Computed values

We ran r²SCAN+rVV10 on In_3 adsorbed on 4H-SiC(0001) precovered with 1 ML of H (one atop each topmost Si) (non-reacted adsorption configuration) (remark: this method missed its lab check) and found that its energy of the heaped or upright form relative to the flat-lying form is 0.01 eV.
When the dissociation of adsorbed cyclo[CH(SiI)CHCHCHCH] into adsorbed Cp and SiI on the Si-terminated HfSi(210) surface (lattice parameters b < c < a) is calculated with harmonic transition-state theory on optB88-vdW//rev-vdW-DF2 (remark: the same calculation in rev-vdW-DF2 missed its lab check on barriers; the saddle has no imaginary mode on a rigid slab), the log10(k1/s⁻¹), forward step, T = 200 °C is 6.6, the log10(k1/s⁻¹), forward step, T = 300 °C is 7.6, the log10(k1/s⁻¹), forward step, T = 400 °C is 8.2 and the log10 of the reverse rate coefficient in s⁻¹ per surface site at 300 °C, for unit coverages of the reacting species is 5.2.
When the reaction MoHCp(CO)3* + O* → MoH(CO)3* + cyclo[CH(O)CHCHCHCH]* on Mo(110) precovered with 11.4 O per nm² (in-plane cell area 1.75 nm²) is calculated with harmonic transition-state theory on r²SCAN+rVV10//rev-vdW-DF2 (remark: the same calculation in rev-vdW-DF2 missed its lab check on clean surfaces' barriers; a bond is so stretched that an adsorbate may be little more than its pieces; it may split as it lands; the layer rearranges into a lower form than its reference; the layer has a lower arrangement that the search missed; the barrier may be far too high, as the path may not begin at the reactant's lowest pose; only an estimate, as no saddle converged; may be too fast, as any rise to the separated fragments isn't counted), the log10 of the forward rate coefficient in s⁻¹ per surface site at 200 °C, for unit coverages of the reactants is -26.2, the log10 of the forward rate coefficient in s⁻¹ per surface site at 300 °C, for unit coverages of the reactants is -19.0 and the log10 of the forward rate coefficient in s⁻¹ per surface site at 400 °C, for unit coverages of the reactants is -14.0.
When Pd diffusion along the Cu(111)/N-terminated TiN(111) coincidence interface (surface cell ratio 4:3, misorientation 30°, ε1 = -2.4% and ε2 = -2.4% in TiN) is calculated with r2SCAN (remark: this method missed its lab check; an idealized interface), the Pd_Cu–V_Cu pair migration barrier along [-101] is 1.10 eV and the Pd_Cu–V_Cu pair migration barrier along [1-21] is 1.10 eV.
We ran r²SCAN+rVV10 on the ligand transfer F* + BCl3 → Cl* + BFCl2, which hands Cl to a top Y atom (originally bonded to 8 F) on YF3(010) surface (surface area of 1.66 nm² per cell) (remark: this method missed its lab check on barriers; a lower path may exist; a more strongly bound state lies off this path; the saddle may be that of another motion) and found that its largest cumulative energy rise from any state to a later one on the reaction and desorption pathway is 0.49 eV.
When rhodium at the magnesium position in MgO (overall spin moment 1 μB when the defect charge is +2, 0 μB when it is +1) is calculated with DD-r²SCAN (remark: the carrier changes its orbital on the way; from an extrapolated curve; such barriers missed their lab check, and real ones can be far lower), the classical hole-capture energy barrier from the crossing of the configuration-coordinate curves, initial charge +1 is 0.04 eV.
When a bilayer of GaSe-type Ga2SSe (Se-Ga-Ga-S from the bottom) on SnS2 in AbC BaaB stacking (sites lettered from the bottom, anions in capitals, strained to a common lattice) is calculated with HSE06 on r²SCAN+rVV10 geometries (remark: not checked against measurements), the energy of the top of the valence band measured from the vacuum level on the upper side, at 0.24 of the distance from Γ to K is -6.596 eV, the share of the VBM partial charge density in layer 1 from the bottom is 6 %, the share of the VBM partial charge density in layer 2 from the bottom is 94 %, the E_CBM(M) − E_vac (top side) is -5.193 eV, the share of the CBM partial charge density in layer 1 from the bottom is 99 % and the share of the CBM partial charge density in layer 2 from the bottom is 1 %.
When a single H atom bound to the Si-terminated tetragonal WSi2(112) slab already carrying 4.8 Cl adatoms per nm² (in-plane cell area 1.24 nm²) is calculated with rev-vdW-DF2 (remark: this method missed its lab check on clean surfaces), the formation energy relative to H2(g) is -0.26 eV and the change in adsorption energy relative to the clean surface (positive = weaker binding) is 0.31 eV.
When the cadmium-aluminum pair (Cd(Ga)–Al(Ga)) in GaN (charge -1, atom: N with 1 Al at 1.84 Å, 2 Ga at 1.90 to 1.91 Å and 1 Cd at 2.19 Å, 1.8 Å from the defect) is calculated with PBEsol ΔSCF on r²SCAN geometries (remark: such values missed their lab check), the N 1s binding energy shift with respect to the pristine bulk is -1.10 eV.
When the reaction SiI2CH3* → CH3* + SiI2* on Si/Ti-terminated C54-TiSi2(131) (axes a < b < c) is calculated with harmonic transition-state theory on r²SCAN+rVV10//rev-vdW-DF2 (remark: the same calculation in rev-vdW-DF2 missed its lab check on barriers; only an estimate, as no saddle converged), the log10(k1/s⁻¹), forward step, T = 200 °C is -2.3, the log10(k1/s⁻¹), forward step, T = 300 °C is 0.4, the log10(k1/s⁻¹), forward step, T = 400 °C is 2.3 and the log10 of the reverse rate coefficient in s⁻¹ per surface site at 300 °C, for unit coverages of the reacting species is 6.9.
When perovskite BaTiO3 with 2 Ca for Ba and 2 Zr for Ti in 8 formula units (one quasi-random cell, stress-free) is calculated with LDA (remark: not checked against measurements), the energy measured from the phase-separated perovskites 0.75 BaTiO3 + 0.25 CaZrO3 is 148.3 meV per formula unit.
We ran r2SCAN on an ordered alloy with Al on 1 of 16 Cu sites in Cu in Fm-3m (neutral Cu15Al cell of symmetry Im-3m, in tension along [110], other stresses relaxed) and found that its transverse strain ε⊥ orthogonal to [001] and the load under an applied tensile strain of 8.1% is 2.3 %, its transverse strain ε⊥ orthogonal to [001] and the load under an applied tensile strain of 8.8% is 2.6 % and its transverse strain ε⊥ orthogonal to [001] and the load under an applied tensile strain of 10% is 3.6 %.
When the unimolecular surface reaction Me-amd* → CH3NC(CH3)NCH2* + H* on Al/Ru-terminated RuAl(110) (Me-amd: N,N'-dimethylacetamidinate) is calculated with RPBE//rev-vdW-DF2, the transition-state energy relative to the adsorbed reactant is 0.78 eV.
We ran BEEF-vdW on rev-vdW-DF2 geometries on an ordered monolayer of the carboxylic acid C13H10O2 (R-COOH → RCOO* + H*, R = biphenyl-4-yl, H* on a surface anion) on bare rutile TiO2(110) (remark: not checked against measurements; sensitive to the slab's thickness; a small difference, which magnifies errors; at one density or more, not every molecule is bonded to the surface; at one density or more, protons moved, so the layer isn't quite the equation's product) and found that its ΔE per added molecule (3.49 → 5.23 molecules/nm², ΔE < 0 favorable) is -0.7 eV.
We ran rev-vdW-DF2//r²SCAN+rVV10 on the etch step (*N)2(*NH)SiCl + HCl(g) → (*N)(*NH)SiCl2 + *NH (HCl breaking the Si-N back bond (to *N)) on (0001) surface of β-Si3N4 terminated by NH2 (6.0 nm⁻²) and NH (6.0 nm⁻²) (simulation cell of 1.50 nm²) (remark: not checked against measurements) and found that its relative energy of the product (separated reactants = 0) is 1.81 eV and its net energy change from non-interacting reactants to product at the preferred site among those tested is 0.75 eV.
We ran rev-vdW-DF2 on Hf(CH3O)(MeCp)2N adsorbed on Hf/N-terminated HfN(100) and found that its shortest adsorbate-surface Hf-Hf bond length is 3.58 Å, its shortest O–Hf bond length between adsorbate and surface is 2.23 Å, its shortest N–Hf bond length between adsorbate and surface is 1.94 Å, its d_max(Hf-C) within the adsorbate is 2.65 Å, its d_max(C-C) within the adsorbate is 1.50 Å and its Hf-O bond length of the adsorbed species is 2.17 Å.
When the etch step *Al + *OH + HF(g) → *Al-F + H2O(g) (HF turning OH into H2O; once the site has reacted with 1 HF) on amorphous Al2O3 with no adsorbates or capping groups (at a site with one Al that starts bonded to O at 1.78, O at 1.79, O at 1.86, O at 1.89 and O at 1.89 Å, 1.11 nm² cell) is calculated with HSE06-D3(BJ)//r²SCAN+rVV10 (remark: one patch of a glass that a learned potential made), the calculated electronic band gap of the thin slab prior to the step, with surface states included is 5.47 eV, the energy of the highest occupied state of the initial slab, referenced to vacuum is -8.33 eV and the energy of the lowest unoccupied state of the initial slab, referenced to vacuum is -2.86 eV.
We ran r2SCAN on an In atom (bonded to 6 O at 2.14 to 2.37 Å) in amorphous In-Zn mixed oxide with a molar In-to-Zn ratio of 1:1 (defect-free, melt-quenched sample 6) (remark: such values missed their lab check, which had only other elements; a learned potential made the glass) and found that its C_Q (e²qQ/h) of ¹¹⁵In is -110 MHz and its electric field gradient asymmetry parameter is 0.36.
When gaseous Rh(hfac)(C2H4)2 (name: bis(ethylene)(hexafluoroacetylacetonato)rhodium) is calculated with binary-encounter-Bethe (BEB) theory on G0W0 levels//ωB97X-D3(BJ) (remark: not checked against measurements), the total electron-impact ionization cross section at the peak is 36.1 Å² and the E(σ_max) for electron-impact ionization is 90 eV.
When CH2CHCH2-precovered Ir(211) (1.8 CH2CHCH2 per nm²) with adsorbed HCOOH (in-plane cell area 1.09 nm²) is calculated with rev-vdW-DF2, the net adsorbate charge (Bader partitioning of the electron density) is -0.44 e, the work function shift upon adsorption is 0.34 eV and the largest harmonic frequency of the adsorbed species is 3457 cm-1.
When Al(CH3CH(CH2)CH3)Br2 adsorbed on Al-terminated D023-ZrAl3(110) is calculated with optB88-vdW//rev-vdW-DF2 (remark: the same calculation in rev-vdW-DF2 missed its lab check on binding energies), the harmonic free energy of adsorption at 10 Pa and 200 °C is -0.80 eV, the harmonic free energy of adsorption at 10 Pa and 300 °C is -0.52 eV and the harmonic free energy of adsorption at 10 Pa and 400 °C is -0.24 eV.
We ran PBEsol on HSE06 geometries on the vacancy-zinc pair (V(As)–Zn(Ga)) in GaAs (charge +1, spin 1/2, about Cs symmetry, nucleus: Zn with 3 As at 2.39 Å, part of the defect, 4.26 Å from the atom with the most spin) (remark: this charge is never the stable one; the isotropic part lacks core polarization) and found that its ⁶⁷Zn Fermi contact parameter a is 1.65 MHz and its ⁶⁷Zn anisotropic hyperfine constant b (A∥ = a + 2b) is 1.26 MHz.
We ran binary-encounter-Bethe (BEB) theory on G0W0 levels//ωB97X-D3(BJ) on gaseous InMe3(C2H4) (name: (ethylene)trimethylindium) (remark: not checked against measurements) and found that its Maxwellian-averaged ionization rate coefficient at an electron temperature of 2 eV is 6.6e-16 m³/s, its Maxwellian-averaged ionization rate coefficient at an electron temperature of 3 eV is 4.8e-15 m³/s, its Maxwellian-averaged ionization rate coefficient at an electron temperature of 5 eV is 2.9e-14 m³/s and its Maxwellian-averaged ionization rate coefficient at an electron temperature of 10 eV is 1.5e-13 m³/s.
We ran PBEsol on perovskite-type SrZrO3 co-doped on the Zr sublattice with 1 Al and 1 Ta per 8 formula units (lowest-energy arrangement found, stress-free relaxation, SG P-1, pseudocubic axes chosen so a ≤ b ≤ c, single domain at 0 K with strain fixed) (remark: the same calculation in r2SCAN+rVV10 missed its lab check) and found that its mean static relative permittivity is 50.1, its a-axis static dielectric constant is 45.7, its static dielectric tensor component εbb is 51.1 and its c-axis static κ is 53.6.